{"compound": "Ti2AlO4", "space_group": "Fd-3m, no. 227", "system": "at 9 GPa", "method": "PBE", "DOS within ~0.4 eV of EF [states/eV per atom]": 0.468}
{"compound": "RhAg4", "space_group": "P-1", "system": "on the lattice of CoAg4", "method": "r²SCAN", "DOS within ~0.4 eV of EF [states/eV per atom]": 0.465}
{"compound": "Ti5Ga4", "space_group": "P63/mcm", "method": "PW91", "DOS within ~0.4 eV of EF [states/eV per atom]": 1.081}
{"compound": "ordered NbS0.25Se1.75", "space_group": "P3m1, no. 156", "method": "r²SCAN", "remark": "doubtful", "DOS within ~0.4 eV of EF [states/eV per atom]": 0.678}
{"compound": "pyrite-type PtBi2", "method": "r²SCAN", "DOS within ~0.4 eV of EF [states/eV per atom]": 0.328, "energy per atom referenced to the P31m structure [meV/atom]": -42.62}
{"compound": "MnFe2Ir4Ni5", "space_group": "Pmmm, no. 47", "method": "PBEsol", "DOS within ~0.4 eV of EF [states/eV per atom]": 1.128, "spin polarisation near the Fermi level [%]": 6.12, "highest spin moment of any atom [μB]": 2.746}
{"compound": "Mo5B2Si T2 phase", "system": "at 5 GPa", "method": "LDA", "DOS within ~0.4 eV of EF [states/eV per atom]": 0.621}
{"compound": "Au5Ni3Sn8", "space_group": "P-3m1, no. 164", "method": "PBEsol", "DOS within ~0.4 eV of EF [states/eV per atom]": 0.411}
{"compound": "ZrTa2Nb3N6", "space_group": "C2/m, no. 12", "system": "at 8 GPa", "method": "PBE", "DOS within ~0.4 eV of EF [states/eV per atom]": 0.419}
{"compound": "ordered ReS0.25Te1.75", "space_group": "P3m1, no. 156", "method": "rev-vdW-DF2", "DOS within ~0.4 eV of EF [states/eV per atom]": 0.794, "spin polarisation near the Fermi level [%]": 13.92, "highest spin moment of any atom [μB]": 0.603}
{"compound": "ordered CrSe0.5Te0.5", "space_group": "Amm2, no. 38", "system": "-1.5% biaxial strain in the (100) plane", "method": "LDA", "DOS within ~0.4 eV of EF [states/eV per atom]": 0.671, "highest spin moment of any atom [μB]": 3.624}
{"compound": "Mo10Ge3Si3", "space_group": "Fmm2", "system": "-3.6% uniaxial strain along [100], other dimensions held", "method": "SCAN", "DOS within ~0.4 eV of EF [states/eV per atom]": 0.538}
{"compound": "HfTi3Si4", "space_group": "Pmn21", "system": "Pmn21 order with 40% unlike pairs", "method": "LAK", "DOS within ~0.4 eV of EF [states/eV per atom]": 0.337}
{"compound": "fcc Li", "method": "LDA", "DOS within ~0.4 eV of EF [states/eV per atom]": 0.472, "energy per atom referenced to the R-3m structure [meV/atom]": 4.16}
{"compound": "ZrTa2C3", "space_group": "P21/m", "system": "+1% uniaxial strain along [001], other dimensions held", "method": "PBEsol", "DOS within ~0.4 eV of EF [states/eV per atom]": 0.288, "elastic strain energy [meV/atom]": 1.925, "uniaxial normal stress (compression negative) [GPa]": 5.337}
{"compound": "WMo3S4Te4", "space_group": "Pm, no. 6", "system": "+0.5% biaxial strain in the (001) plane", "method": "r2SCAN+D3(BJ)", "DOS within ~0.4 eV of EF [states/eV per atom]": 0.296, "elastic strain energy [meV/atom]": 0.685, "mean in-plane stress σ∥ (positive = tensile) [GPa]": 0.962}
{"compound": "HfTi2MoO8", "space_group": "Imm2, no. 44", "method": "PBEsol", "DOS within ~0.4 eV of EF [states/eV per atom]": 0.320, "spin polarisation near the Fermi level [%]": 58.34, "highest spin moment of any atom [μB]": 1.341}
{"compound": "NiAu2O4", "space_group": "I41/a", "method": "PBEsol", "remark": "doubtful", "DOS within ~0.4 eV of EF [states/eV per atom]": 0.413}
{"compound": "HfTa2WC4", "space_group": "R3m, no. 160", "system": "-1% biaxial strain in the (0001) plane", "method": "PBEsol", "DOS within ~0.4 eV of EF [states/eV per atom]": 0.301, "elastic strain energy [meV/atom]": 4.569, "mean in-plane stress σ∥ (positive = tensile) [GPa]": -6.579}
{"compound": "Au3Cu5Sn8", "space_group": "Pm, no. 6", "method": "r2SCAN+SOC", "DOS within ~0.4 eV of EF [states/eV per atom]": 0.307}
{"compound": "NbTi3O8", "space_group": "Pmm2", "system": "+1.5% biaxial strain in the (100) plane", "method": "r²SCAN", "DOS within ~0.4 eV of EF [states/eV per atom]": 0.491, "elastic strain energy [meV/atom]": 4.882, "mean in-plane stress σ∥ (positive = tensile) [GPa]": 3.119}
{"compound": "Pt2TiCu9", "space_group": "P4/mmm", "method": "PBEsol", "DOS within ~0.4 eV of EF [states/eV per atom]": 0.612}
{"compound": "Sn", "space_group": "P4/nmm, no. 129", "system": "+2% uniaxial strain along [001]", "method": "LAK", "remark": "doubtful: it relaxed to a cell whose proportions differ from the given one's by over 8%", "DOS within ~0.4 eV of EF [states/eV per atom]": 0.589, "max. Γ phonon freq. (computed cell) [cm⁻¹]": 96.00, "uniaxial normal stress (compression negative) [GPa]": 1.750}
{"compound": "ordered MnGa0.6Al0.4", "space_group": "C2/m, no. 12", "system": "no spin", "method": "r²SCAN", "DOS within ~0.4 eV of EF [states/eV per atom]": 1.726}
{"compound": "Co3Ni5Ge2Si2", "space_group": "P3m1, no. 156", "method": "r²SCAN", "DOS within ~0.4 eV of EF [states/eV per atom]": 0.663}
{"compound": "Ta3AlC2", "space_group": "P6_3/mmc, no. 194", "method": "TPSS", "DOS within ~0.4 eV of EF [states/eV per atom]": 0.190}
{"compound": "WMo2N3", "space_group": "P-6m2, no. 187", "system": "-3% uniaxial strain along [0001], other dimensions held", "method": "LDA", "DOS within ~0.4 eV of EF [states/eV per atom]": 0.420}
{"compound": "Na2V3S6Te", "space_group": "P-62m, no. 189", "system": "+3.38% shear strain between [0001] and [1-100]", "method": "r²SCAN", "DOS within ~0.4 eV of EF [states/eV per atom]": 0.418, "elastic strain energy [meV/atom]": 0.687, "σ_shear [GPa]": 0.334}
{"compound": "Bi2Te", "space_group": "P-3m1, no. 164", "system": "+0.75% biaxial strain in the (0001) plane", "method": "LDA", "remark": "doubtful", "DOS within ~0.4 eV of EF [states/eV per atom]": 0.526}
{"compound": "PbRe2O6", "space_group": "R-3m, no. 166", "system": "-1.2% uniaxial strain along [0001]", "method": "PBE", "DOS within ~0.4 eV of EF [states/eV per atom]": 0.411, "uniaxial normal stress (compression negative) [GPa]": -4.912}
{"compound": "CoNi7Si4", "space_group": "P-3m1, no. 164", "system": "at 20 GPa", "method": "PBE", "DOS within ~0.4 eV of EF [states/eV per atom]": 0.523}
{"compound": "BiSb2Se3", "space_group": "P3m1, no. 156", "system": "on the lattice of BiSb2Te3", "method": "PW91", "remark": "doubtful", "DOS within ~0.4 eV of EF [states/eV per atom]": 0.146}